## BaCaZnCd (F4̄3m, #216)
r2SCAN meta-GGA results
conduction-electron mean free path at 300 K: 3.579 nm

## C15 HfNi₂ (Fd3̄m, #227)
r2SCAN meta-GGA results
conduction-electron mean free path at 300 K: 3.208 nm

## Li₂AgSn (Fm3̄m, #225), fixed Rh₂AgSn cell
DFT (PBEsol) results
conduction-electron mean free path at 300 K: 7.902 nm

## CaCdAl4 (F-43m)
r2SCAN meta-GGA results
conduction-electron mean free path at 300 K: 5.518 nm

## Sr₃InO (Pm3̄m, #221)
r2SCAN meta-GGA results
conduction-electron mean free path at 300 K: 3.810 nm

## Ni2In (Fd-3m)
r2SCAN meta-GGA results
remark: doubtful
conduction-electron mean free path at 300 K: 2.907 nm

## BaSrMg (F4̄3m, #216), fixed BaSrIn cell
r2SCAN meta-GGA results
conduction-electron mean free path at 300 K: 2.325 nm

## Li₂RhSb (F4̄3m, #216)
r2SCAN meta-GGA results
conduction-electron mean free path at 300 K: 6.263 nm

## Ca3InO (Pm-3m), at 2 GPa
DFT (PBEsol) results
conduction-electron mean free path at 300 K: 4.588 nm

## full-Heusler LiRhGa₂
r2SCAN meta-GGA results
conduction-electron mean free path at 300 K: 5.176 nm

## ordered Ti₀.₅Zr₀.₅Zn (Fm3̄m, #225)
DFT (PBEsol) results
remark: doubtful
conduction-electron mean free path at 300 K: 16.98 nm

## ZrAuZn₂ (Fm3̄m, #225)
r2SCAN meta-GGA results
conduction-electron mean free path at 300 K: 3.228 nm